Simulation summary

formula & symmetry & case & functional & remark & surface energy γ [J m⁻²] \\
\hline
ScMnRh2 & Fm-3m & (110) surface, 6.5 Å film & HSE06 hybrid DFT & doubtful: it includes the strain energy of another functional's geometry & 1.9 \\